Calculations on Co4PdPt (space group Cm) (spins ferromagnetic) with r²SCAN yield a DOS near EF (about ±0.4 eV) of 0.857 states/eV per atom, a DOS spin polarization near EF of -68.97 % and a max. atomic spin moment ms of 2.096 μB.
Calculations on Fe11Ir4Mn (space group Pm-3m, No. 221) (under biaxial strain of +1.6% in the (001) plane, other dimensions fixed) with r²SCAN yield a DOS near EF (about ±0.4 eV) of 0.594 states/eV per atom, a DOS spin polarization near EF of -44.87 %, a max. atomic spin moment ms of 3.621 μB, a ΔE vs. the undeformed cell of 9.372 meV atom⁻¹ and a ⟨σ∥⟩ (tension positive) of 6.830 GPa.
Calculations on Ag2GeS3 (space group Imm2, No. 44) with SOGGA yield a DOS near EF (about ±0.4 eV) of 0.132 states/eV per atom.
Calculations on As2FeRhSr (space group C2, No. 5) with HISS yield a DOS near EF (about ±0.4 eV) of 0.277 states/eV per atom.
With BEEF-vdW, we obtain for Au7Fe (space group I4/mmm, No. 139) a DOS near EF (about ±0.4 eV) of 0.639 states/eV per atom and a max. atomic spin moment ms of 3.000 μB.
Calculations on Au3CuIr4Ni2Pt6 (space group P1, No. 1) (pressure: 6 GPa) with r²SCAN+SOC yield a DOS near EF (about ±0.4 eV) of 1.012 states/eV per atom.
With PBEsol, we obtain for Sb6ScY5 (space group C2/m, No. 12) (+0.75% (001) biaxial strain) a DOS near EF (about ±0.4 eV) of 0.178 states/eV per atom, a ΔE vs. the undeformed cell of 0.846 meV atom⁻¹ and a ⟨σ∥⟩ (tension positive) of 0.657 GPa.
With PBEsol, we obtain for Au2FeIn (space group Pmmm, No. 47) (+1.5% [100] uniaxial strain) a DOS near EF (about ±0.4 eV) of 0.730 states/eV per atom, a max. atomic spin moment ms of 2.672 μB, a ΔE vs. the undeformed cell of 1.011 meV atom⁻¹ and a σ_uniaxial (tensile > 0) of 1.280 GPa.